one Ar atom on free-standing graphene with a divacancy whose 4 rim atoms are replaced by O, at the transition state for passing through / r2SCAN+rVV10 / opening enlargement, mean lateral displacement of the nearest C atoms away from the guest 0.05 Å